P adatom overlayer on Al/Ru-terminated RuAl(110), supercell area of 1.01 nm²
functional: RPBE//rev-vdW-DF2
remark: not checked against measurements
mean formation energy per adsorbate (13.8 per nm², against PH3(g) and H2(g)): -0.69 eV
mean formation energy per adsorbate (15.8 per nm², against PH3(g) and H2(g)): -0.49 eV

adsorbate layer of OH on NiAl(100) with Al termination, supercell area of 1.0 nm²
functional: rev-vdW-DF2
remark: not checked against measurements
mean formation energy per adsorbate (14.1 per nm², against H2O(g) and H2(g)): -1.62 eV

HCOO adsorbed on Rh(100), supercell area of 1.16 nm²
functional: RPBE//rev-vdW-DF2
remark: a forced packing, past saturation
mean formation energy per adsorbate (11.2 per nm², against H2O(g), CH4(g) and H2(g)): 3.43 eV
mean formation energy per adsorbate (12.0 per nm², against H2O(g), CH4(g) and H2(g)): 3.75 eV

layer of adsorbed C₂H₅ on Al-terminated D0₂₃-ZrAl₃(110), supercell area of 1.47 nm²
functional: optB88-vdW//rev-vdW-DF2
remark: not checked against measurements; the surface itself rearranges; may be far too high, as forms that rebuild the surface were set aside
mean formation energy per adsorbate (7.5 per nm², against CH4(g) and H2(g)): 1.23 eV